{"formula": "film of half-Heusler DyNiSb(110) on tetragonal SnO2(110)", "xc": "r2SCAN+rVV10", "work of interfacial separation [J/m2]": 1.84, "minimum interfacial distance [Å]": 2.13, "interface dipole (ID) [eV]": -1.94}
{"formula": "film of rhombohedral RbTmO2(0001) on hexagonal MoSe2(0001)", "xc": "r2SCAN+rVV10", "work of interfacial separation [J/m2]": 0.327, "minimum interfacial distance [Å]": 3.73, "interface dipole (ID) [eV]": -2.92}
{"formula": "NiAl(110) bonded to HfO2(111) (baddeleyite structure)", "xc": "r2SCAN+rVV10", "remark": "this method failed a lab check: a work of adhesion's change between two substrates", "work of separation (WoS) [J/m2]": 1.15, "W_ad (capped at 2γ_metal) [J/m2]": 1.15, "wetting angle [deg]": 115}
{"formula": "film of trigonal Sb2Te(0001) on hexagonal CdS(11-20)", "xc": "r2SCAN+rVV10", "remark": "this method failed a lab check: work of separation", "work of interfacial separation [J/m2]": 0.269}
{"formula": "film of tetragonal AlGaAs2(100) [zincblende (110)] on cubic CaO(100)", "xc": "r2SCAN+rVV10", "work of interfacial separation [J/m2]": 0.761, "minimum interfacial distance [Å]": 1.83, "interface dipole (ID) [eV]": 3.06}
{"formula": "film of stannite Cu2CdSnTe4(001) on cubic BaSnO3(100)", "xc": "r2SCAN+rVV10", "work of interfacial separation [J/m2]": 0.638, "minimum interfacial distance [Å]": 1.97, "interface dipole (ID) [eV]": 0.519}
{"formula": "film of tetragonal ZrAl3(101) on rhombohedral InGaZnO4(11-20)", "xc": "r2SCAN+rVV10", "remark": "this method failed a lab check: work of separation", "work of interfacial separation [J/m2]": 2.34}
{"formula": "film of tetragonal MgF2(101) on trigonal CaMg2Bi2(0001), lattice match 2", "xc": "r2SCAN+rVV10", "work of interfacial separation [J/m2]": 0.627, "minimum interfacial distance [Å]": 2.03, "interface dipole (ID) [eV]": -0.345}
{"formula": "film of perovskite YCrO3(100) on rhombohedral InF3(10-14)", "xc": "r2SCAN+rVV10", "work of interfacial separation [J/m2]": 2.92, "minimum interfacial distance [Å]": 2.00, "interface dipole (ID) [eV]": -1.69}
{"formula": "R-3c RhF3(01-12) on C2/c Nb2O5(100)", "xc": "r2SCAN+rVV10", "work of interfacial separation [J/m2]": 1.36, "minimum interfacial distance [Å]": 2.00, "interface dipole (ID) [eV]": 1.44}
{"formula": "Ir(001) bonded to LaScO3(100) (orthorhombic perovskite type)", "xc": "r2SCAN+rVV10", "remark": "this method failed a lab check: a work of adhesion's change between two substrates", "work of separation (WoS) [J/m2]": 2.14, "W_ad (capped at 2γ_metal) [J/m2]": 2.14, "wetting angle [deg]": 113}
{"formula": "Im-3m V(100) on Cmcm HfSi2(001), fit 4", "xc": "r2SCAN+rVV10", "work of interfacial separation [J/m2]": 4.24, "minimum interfacial distance [Å]": 2.39, "contact potential difference Φ(V) − Φ(HfSi2) [eV]": -0.609}